First-principles data

| formula | symmetry | case | method | remark | result |
|---|---|---|---|---|---|
| 4H-carborundum | - | fluorine incorporated on the carbon sublattice next to titanium incorporated on the silicon sublattice, energetically preferred configuration in each charge state | r²SCAN | not checked against measurements | (3+/+) thermodynamic transition level above the valence band edge 0.64 eV; pressure dependence of the (+3/+1) level above EV, d(ET − EV)/dP -2 meV/GPa; pressure coefficient of EC − ε(+3/+1) 5 meV/GPa |
| bixbyite indium sesquioxide | - | molybdenum incorporated on the indium sublattice next to interstitial hydrogen, on In bonded to 6 O at 2.19 Å on average, magnetization 1 μB per cell at charge +3 and 2 μB per cell at charge +2 | HSE | the pair isn't bound at some charges | generalised configuration coordinate offset ΔQ between the +3 and +2 charge states 2.02 amu^½ Å; largest atomic displacement between the +3 and +2 charge states 0.19 Å |
| decomposition of HCl* to Cl* and H* on the (10-12) surface of NbSi2, Si-terminated and precovered with 9.1 Cl per nm² | - | simulation cell of 1.53 nm² in the surface plane | rev-vdW-DF2 | this method missed its lab check on clean surfaces' barriers; the layer has a lower arrangement that the search missed; the surface itself rearranges; counts from the reactant's rearranged layer; the search may have missed a lower arrangement of the layer; may include a further rebuilding of the surface | transition-state energy referenced to the vapor-phase reactant 0.70 eV |
| BaF2 bulk | Fm-3m | etch reaction BaF2(s) + CO(g) → BaF2(CO)(g) | RPBE//r2SCAN+rVV10 | only r2SCAN+rVV10 has a lab check's verdict | overall ΔE per removed atom 2.66 eV |
| Al2O3-covered 4H-SiC(0001) | - | O atom (bonded to 1 Si at 1.67 Å and 1 Al at 1.77 Å with an angle of 127°; 2.3 Å from the defect's centre; 0.9 Å into the amorphous Al2O3 from the interface at the Si face (0001) of 4H-SiC) at an O vacancy (charge +2; 2.9 Å into the amorphous Al2O3 from the interface at the Si face (0001) of 4H-SiC) in a stack | HSE | one small model of the interface; includes a wider rearrangement of the stack; atoms move off their sites | ground-state intrinsic atomic orbital charge q_IAO of O -0.88 e |
| hydroxylated monoclinic HfO2(001), with 7.6 bridging OH per nm² | - | surface O atom (bonded to 2 Hf, and to B of the adsorbate; 0.1 Å below the adsorbate-free surface's top heavy atom) beside intact adsorbed BCl3, coverage 0.95 per nm² | r2SCAN ΔSCF on r2SCAN+rVV10 geometries | its lab check passed, but had no case like this | O 1s core ionization energy (relative to the vacuum level of the surface with no adsorbate, calibrated using one experimental peak) 536.38 eV; EB(O 1s) − EB(substrate O 1s) 1.07 eV; initial-state O 1s chemical shift referenced to the substrate signal 0.44 eV; ΔBE_final(O 1s) vs. substrate peak 0.63 eV |
| the reaction NiCp(NO)* → Ni(NO)* + (Cp)* on Al/Ni-terminated NiAl(110) precovered with 10.7 H per nm² | - | 0.94 nm² cell | RPBE//rev-vdW-DF2 | the layer rearranges into a higher form than its reference, and a lower one may exist; the barrier may be too high, as the path starts above the reactants' lowest state; the saddle has no imaginary mode on a rigid slab | forward barrier Ea,fwd, referenced to the adsorbed reactant 3.47 eV |
| amorphous InGaO_x (In/Ga = 1/2) | - | O atom (bonded to 3 Ga at 1.87 to 2.15 Å), quenched structure 7, no defects | HSE06 on r2SCAN geometries | such values missed their lab check; a learned potential made the glass | oxygen-17 quadrupolar coupling C_Q 4.55 MHz |
| clean α-Al2O3(1-102) surface | - | ordered monolayer of the alcohol C8H18O (R-OH → RO* + H*, R = octyl, H* on a surface anion), 4.11 molecules/nm², 1 per cell | rev-vdW-DF2 | - | number of gauche dihedrals in the tail chains 0 per cell; number of adsorbate–surface bonds averaged over the molecules 1 per molecule; O_ads–Al_surf bond distance 1.83 Å |
| the reaction SiH3Cl* → SiH2Cl* + H* on Si-terminated tetragonal WSi2(112) precovered with 4.0 N(CH3)2 per nm² | - | 1.24 nm² cell | RPBE//rev-vdW-DF2 | - | reverse activation barrier from the separately adsorbed products 1.38 eV; transition-state energy referenced to the vapor-phase reactant 1.49 eV |
| amorphous In-Ga-Zn-O (In:Ga:Zn = 4:1:1) | - | O atom (bonded to 1 In, 1 Ga and 2 Zn; 2.77 Å from the defect) at an O vacancy with one H 2.6 Å away (charge -1; as H on metal; the missing O was bonded to 3 In and 1 Zn; the metals nearest to the vacant site are Ga at 1.7 Å, In at 1.7 Å, In at 2.5 Å, In at 2.9 Å and Zn at 3.2 Å) | HSE06 on r2SCAN geometries | such values missed their lab check; a learned potential made the glass; metals trap two of the electrons, and in HSE06 such forms are almost never as stable as charge +1 | oxygen-17 quadrupolar coupling C_Q -2.38 MHz |
| zircon-type hafnium(IV) silicate | - | antisite silicon on the hafnium sublattice next to the oxygen vacancy, charge -1, spin 1/2, about C1 symmetry, nucleus: Hf with 7 O at 2.06 to 2.32 Å, 3.92 Å from the atom with the most spin | DD-PBE0 on HSE06 geometries | - | spin density integrated over the atom's Voronoi cell 0.011 electrons |
| aluminum trifluoride | - | F primary knock-on atom (PKA), 176-atom α-AlF3 supercell at 0 K, 2-fold Al-coordinated recoil atom, direction ≈ [10-10] + 3°, 49° to the nearest bond, b = 0.3 Å for the F atom 5.0 Å ahead, one trajectory, T_recoil = 29.7 eV | PBEsol on r2SCAN geometries | not checked against measurements | stored energy of the relaxed damage 5.20 eV |
| Tm:Hf0.5Zr0.5O2 in the antipolar Pbca phase, 12.5 cation% Tm, with compensating V_O on 3.12% of O sites | - | relaxed lattice parameters and positions (zero stress), one Hf14Zr14Tm4O62 SQS, no configurational averaging | r²SCAN | not checked against measurements | smallest of the three pseudocubic lattice parameters 5.069 Å; bpc (apc ≤ bpc ≤ cpc) 5.133 Å; largest pseudocubic lattice parameter 5.263 Å |
| O_i near the a-ZrO2/a-Al2O3 interface | - | 0.2 Å into amorphous Al2O3 from interface 2, bonded to 1 Al + 1 O + 2 Zr at charge 0 and to 2 Al + 1 Zr at charge -2 | HSE | one site in one model; a metastable level; the defect moves or rebonds away from this site; not converged with the cell's size; its depth differs with its charge; this method missed its lab check | -1/-2 trap level above the valence band edge of amorphous ZrO2 1.60 eV; thermodynamic transition level (-1/-2), energy below the conduction band minimum of amorphous ZrO2 3.47 eV; -1/-2 trap level above the valence band edge of amorphous Al2O3 1.21 eV; thermodynamic transition level (-1/-2), energy below the conduction band minimum of amorphous Al2O3 4.23 eV |
| Be-Ti co-doped wurtzite AlN with 8.33% Be and 8.33% Ti on the cation sites | - | fully relaxed, one Al40Be4Ti4N48 SQS, uniform switching through the layered hexagonal (P6_3/mmc) structure | r2SCAN+rVV10 | - | transition-state volume per cation 19.41 Å³; c/a ratio at the transition state 1.284; computed VBM–CBM gap (at the transition state) 1.5 eV |
| bare Pt(111) | - | Ga atom (in C2H5Ga; bonded to C, and to 3 Pt of the surface) of reacted GaEt3 (split into C2H5Ga (on Pt) and 2 × C2H5 (on Pt)), coverage 0.94 per nm² | r2SCAN ΔSCF on r2SCAN+rVV10 geometries | its lab check passed, but had no case like this; its calibration, in a metal, may not carry over; other products may be lower | Ga 2p3/2 BE (vs. EF, one-point calibration to experiment) 1116.20 eV |
| hafnium zirconate | Pc, No. 7 | gold incorporated on the hafnium sublattice, net magnetization 0 μB (q = -3), 1 μB (q = -4) | HSE | it has rearranged away from the named sites; one charge is never the lowest (negative U); the host also self-traps holes; such energies were too low in their lab check | vertical emission energy for radiative capture of a hole by the defect in charge state -4 3.76 eV |
| trimolybdenum silicide | Pm-3n, No. 223 | freestanding 1.41 nm (100) film, 11 atomic planes, Mo/Si termination top and bottom, 300 K, I ∥ less conductive in-plane <100> axis | PBEsol on rescaled r2SCAN geometries | not checked against measurements | conductance per unit width in the ballistic limit (Fermi energy shifted by -0.2 eV) 11.1 G₀/nm; conductance per unit width in the ballistic limit (Fermi energy shifted by -0.1 eV) 12.6 G₀/nm; conductance per unit width in the ballistic limit (Fermi energy shifted by +0.1 eV) 13.0 G₀/nm; conductance per unit width in the ballistic limit (Fermi energy shifted by +0.2 eV) 12.9 G₀/nm |
| adsorbed NiI2 on Ni–Si-terminated NiSi(010) (lattice constants ordered b < a < c) | - | - | rev-vdW-DF2 | - | shortest Ni–Si bond length between adsorbate and surface 2.20 Å; minimum Ni-Ni bond length between adsorbate and surface 2.56 Å; shortest I–Ni bond length between adsorbate and surface 2.69 Å; maximum Ni-I bond length within the adsorbate 2.52 Å |
| the reactant complex of the gas-phase abstraction Zr(N(CH3)2)4 + H → Zr(CH3NCH2)(N(CH3)2)3 + H2 | - | doublet | ωB97M-V//ωB97X-D3(BJ) | not checked against measurements | enthalpy at 298 K with respect to the infinitely separated reactants -38.0 kJ/mol |
| diamond cubic elemental silicon | - | carbon on a lattice site next to interstitial chlorine, μ_tot(q = 0) = 1 μB, μ_tot(q = -1) = 0 μB, q = -1 in a metastable atomic configuration | HSE06 + one-dimensional multiphonon theory | one charge would lose its carrier to a band; such values missed their lab check badly, and real capture can be far faster | σn (direct multiphonon, 300 K, q = 0) 6.4e-16 cm²; σn (direct multiphonon, 150 K, q = 0) 8.9e-17 cm²; σn (direct multiphonon, 450 K, q = 0) 1.1e-15 cm²; nonradiative electron capture coefficient at 300 K, direct multiphonon emission, for a center initially in charge state 0 1.3e-08 cm³/s; Ea of the electron capture cross section around 300 K, defect initially in charge state 0 0.05 eV |
| rutile titanium(IV) oxide | - | ruthenium incorporated on the titanium sublattice, charge +3, spin 1/2, about Cs symmetry, nucleus: Ti with 6 O at 1.88 to 2.14 Å, 3.68 Å from the atom with the most spin, mean of 4 alike | DD-PBE0 on HSE06 geometries | - | spin density integrated over the atom's Voronoi cell 0.003 electrons |
| perovskite SrHfO3:Zn,La (1 Zn_Hf + 2 La_Sr per 8 f.u.) | - | stress-free P1 cell, most stable ordering found, pseudocubic frame with a ≤ b ≤ c | GGA-PBEsol | not checked against measurements; includes local shifts around the defects | average polar displacement of Hf along a 0.004 Å; average polar displacement of Hf along b 0.010 Å; mean polar off-centring of hafnium along the c axis 0.011 Å; ionic polarisation using formal charges 4.7 μC cm⁻² |